compound, space group, method, result
RuGd6Cl10, #2, r²SCAN+rVV10, "electrons per atom (filled shells, Gd 5d) 1.7; band centre from the valence band top (filled shells, Gd 5d) -3.75 eV; electrons per atom (filled shells, Gd 4f) 7.1; band centre from the valence band top (filled shells, Gd 4f) -6.31 eV; electrons per atom (filled shells, Ru 4d) 7.3; band centre from the valence band top (filled shells, Ru 4d) -2.68 eV"
Al4PtYGe2, #166, r²SCAN, "electrons per atom (filled shells, Ge 4s) 1.3; band centre from the Fermi level (filled shells, Ge 4s) -9.06 eV; electrons per atom (filled shells, Ge 4p) 3.2; band centre from the Fermi level (filled shells, Ge 4p) -3.01 eV"